First-principles data

Crystal & Symmetry & System & Method & Remark & Result \\
\hline
tetragonal MgZnSe$_{2}$ & P$\bar{4}$m2, tetragonal & Fe replacing Mg (FeMg), doped with 12.5% iron & PBE & - & total spin magnetic moment of the cell 4.001 Bohr magnetons; maximum local spin moment 3.279 Bohr magnetons \\
Mg5ZnO6 & C2/m & N substituting for O (next to 4 Mg and 2 Zn), 1 in 12 & vdW-DF2 & - & total spin magnetic moment of the cell 1 Bohr magnetons; maximum local spin moment 0.536 Bohr magnetons \\
orthorhombic Ba$_{2}$TiSnO$_{6}$ & Amm2, orthorhombic & neutral Sn-site vacancy (VSn), periodic cell with 40 atoms & r2SCAN & - & total spin magnetic moment of the cell 4 Bohr magnetons; maximum local spin moment 0.376 Bohr magnetons \\
Pb6Zr3Ti3O16Cl2 & Cm & middle pair & PBE & - & total spin magnetic moment of the cell 1.997 Bohr magnetons; maximum local spin moment 0.720 Bohr magnetons \\
hexagonal In$_{2}$TeSe & P6$_{3}$mc, hexagonal & Sn replacing In (SnIn) (next to 1 In and 3 Se), site fraction 1/16 & optB88-vdW & doubtful: the moment doesn't fit the electron count, so bands are partly filled on this k-mesh & total spin magnetic moment of the cell 0.553 Bohr magnetons; maximum local spin moment 0.101 Bohr magnetons \\
wurtzite AlN & P6$_{3}$mc, hexagonal & neutral H in an interstitial position (H$_{\mathrm{i}}$), periodic cell with 48 atoms & LDA & - & total spin magnetic moment of the cell 1 Bohr magnetons; maximum local spin moment 0.512 Bohr magnetons \\
tetragonal K$_{3}$TaO$_{8}$ & I$\bar{4}$2m, tetragonal & Ti replacing Ta (TiTa), site fraction 1/4 & PBEsol & - & total spin magnetic moment of the cell 1 Bohr magnetons; maximum local spin moment 0.103 Bohr magnetons \\
TiSnSe4 & P3m1 & neutral Ti interstitial, 24-atom cell & PBEsol & doubtful: the moment doesn't fit the electron count, so bands are partly filled on this k-mesh & total spin magnetic moment of the cell 1.314 Bohr magnetons; maximum local spin moment 0.313 Bohr magnetons \\
cubic Cd$_{4}$Se$_{3}$S & P$\bar{4}$3m, cubic & neutral Cd-site vacancy (VCd), periodic cell with 32 atoms & revTPSS & doubtful: the moment doesn't fit the electron count, so bands are partly filled on this k-mesh & total spin magnetic moment of the cell 0.889 Bohr magnetons; maximum local spin moment 0.087 Bohr magnetons \\
schafarzikite-type NiSb$_{2}$O$_{4}$ & - & neutral Ni-site vacancy (VNi), periodic cell with 28 atoms & PBEsol & not the ground state & total spin magnetic moment of the cell 4 Bohr magnetons; maximum local spin moment 1.445 Bohr magnetons \\
monoclinic CuCrO$_{2}$ & C2/m, monoclinic & neutral Cr-on-Cu antisite defect (CrCu), periodic cell with 32 atoms & PBEsol & - & total spin magnetic moment of the cell 4.999 Bohr magnetons; maximum local spin moment 3.685 Bohr magnetons \\
AlGa$_{5}$Se$_{6}$ & - & neutral Se-on-Ga antisite defect (SeGa) (site 3 of 3) in a sheet, periodic cell with 36 atoms & vdW-DF-cx & - & total spin magnetic moment of the cell 1 Bohr magnetons; maximum local spin moment 0.453 Bohr magnetons \\
monoclinic YSc$_{5}$N$_{6}$ & C2/m, monoclinic & Mn replacing Sc (MnSc) (site 3 of 3), site fraction 1/15 & PBE & doubtful: the moment doesn't fit the electron count, so bands are partly filled on this k-mesh & total spin magnetic moment of the cell 2.594 Bohr magnetons; maximum local spin moment 2.462 Bohr magnetons \\
trigonal Al$_{3}$PAsSb & P3m1, trigonal & Si replacing Al (SiAl) (next to 3 As and 1 Sb), doped with 8.33% silicon & PBEsol & doubtful & total spin magnetic moment of the cell 0.443 Bohr magnetons; maximum local spin moment 0.057 Bohr magnetons \\
vacancy-ordered double perovskite Cs$_{2}$HfCl$_{6}$ & - & neutral Hf-site vacancy (VHf), periodic cell with 36 atoms & PBEsol & - & total spin magnetic moment of the cell 4 Bohr magnetons \\
A-type Y2O3 & P-3m1 & N substituting for O (6-fold site), 11.1% N & LAK & - & total spin magnetic moment of the cell 1 Bohr magnetons; maximum local spin moment 0.576 Bohr magnetons \\
trigonal SnSiC$_{2}$ & P3m1, trigonal & Ta replacing Sn (TaSn) (site 2 of 3), site fraction 1/9 & RPBE & doubtful & total spin magnetic moment of the cell 0.250 Bohr magnetons; maximum local spin moment 0.121 Bohr magnetons \\
trigonal CsLi$_{3}$S$_{2}$ & P$\bar{3}$m1, trigonal & P replacing S (PS), site fraction 1/12 & PBE & - & total spin magnetic moment of the cell 1 Bohr magnetons; maximum local spin moment 0.269 Bohr magnetons \\
monoclinic Sc$_{2}$AlN$_{3}$ & P2$_{1}$/m, monoclinic & neutral Sc-site vacancy (VSc) (site 1 of 2), periodic cell with 24 atoms & LDA & doubtful & total spin magnetic moment of the cell 0.178 Bohr magnetons; maximum local spin moment 0.032 Bohr magnetons \\
monoclinic HfO$_{2}$ & P2$_{1}$/c, monoclinic & Cu replacing Hf (CuHf), site fraction 1/8 & PBEsol & - & total spin magnetic moment of the cell 1 Bohr magnetons; maximum local spin moment 0.385 Bohr magnetons \\
rhombohedral Ca$_{2}$NI & R$\bar{3}$m, rhombohedral & neutral Ca-site vacancy (VCa), periodic cell with 28 atoms & r2SCAN & - & total spin magnetic moment of the cell 2 Bohr magnetons; maximum local spin moment 0.416 Bohr magnetons \\
Hf3S5Se & P3m1 & P substituting for S (site 5 of 5), 1 in 20 & vdW-DF-cx & doubtful & total spin magnetic moment of the cell 0.289 Bohr magnetons; maximum local spin moment 0.081 Bohr magnetons \\
hexagonal WMoSe$_{4}$ & P$\bar{6}$m2, hexagonal & neutral H in an interstitial position (H$_{\mathrm{i}}$), periodic cell with 24 atoms & LDA & doubtful & total spin magnetic moment of the cell 0.023 Bohr magnetons; maximum local spin moment 0.004 Bohr magnetons \\
trigonal W$_{2}$Mo$_{2}$S$_{5}$Se$_{3}$ & P3m1, trigonal & Nb replacing W (NbW) (site 1 of 2), site fraction 1/6 & r²SCAN+rVV10 & doubtful & total spin magnetic moment of the cell 0.249 Bohr magnetons; maximum local spin moment 0.063 Bohr magnetons \\
orthorhombic FeNbO$_{4}$ & F222, orthorhombic & Zn replacing Fe (ZnFe), site fraction 1/8 & PBE & - & total spin magnetic moment of the cell 4 Bohr magnetons; maximum local spin moment 3.548 Bohr magnetons \\
orthorhombic SiGe & Pnma, orthorhombic & N replacing Ge (NGe), site fraction 1/16 & HSE03 & doubtful & total spin magnetic moment of the cell 0.417 Bohr magnetons; maximum local spin moment 0.031 Bohr magnetons \\
cubic perovskite KNiF$_{3}$ & - & Fe replacing Ni (FeNi), site fraction 1/6 & PBE & doubtful: the moment doesn't fit the electron count, so bands are partly filled on this k-mesh & total spin magnetic moment of the cell 2.305 Bohr magnetons; maximum local spin moment 3.654 Bohr magnetons \\
LaGaTe3 & P3m1 & neutral La vacancy, 35-atom cell & PBE+D3(BJ) & doubtful & total spin magnetic moment of the cell 0.454 Bohr magnetons; maximum local spin moment 0.104 Bohr magnetons \\
hexagonal WMoO$_{4}$ & P$\bar{6}$m2, hexagonal & Cl replacing O (ClO) (next to 3 W), doped with 25% chlorine & r2SCAN & doubtful & total spin magnetic moment of the cell 0.119 Bohr magnetons; maximum local spin moment 0.052 Bohr magnetons \\
trigonal InGa$_{3}$Se$_{2}$S$_{2}$ & P3m1, trigonal & As replacing S (AsS) (next to 3 In), site fraction 1/8 & LDA & doubtful & total spin magnetic moment of the cell 0.207 Bohr magnetons; maximum local spin moment 0.115 Bohr magnetons \\
orthorhombic Li$_{2}$MnF$_{4}$ & Cmmm, orthorhombic & neutral Mn-site vacancy (VMn), periodic cell with 28 atoms & PBEsol & - & total spin magnetic moment of the cell 13 Bohr magnetons; maximum local spin moment 4.134 Bohr magnetons \\
rhombohedral BiFe$_{2}$AlO$_{6}$ & R3, rhombohedral & neutral Li in an interstitial position (Li$_{\mathrm{i}}$), periodic cell with 40 atoms & r²SCAN+rVV10 & - & total spin magnetic moment of the cell 1 Bohr magnetons; maximum local spin moment 3.728 Bohr magnetons \\